Simulation summary

1. Co2 Fe1 Mn1 Ni1 in Fmm2: vdW-DF2 (remark: doubtful: it includes the strain energy of another functional's geometry) ΔHf 0.2 eV/atom